* Ca3PI3 in I4132: an estimate of Ce³⁺'s light (r2SCAN+U ΔSCF and a learned potential's force constants, scaled to measurement) est. Ce(III) 5d-to-4f transition energy in emission 2.41 eV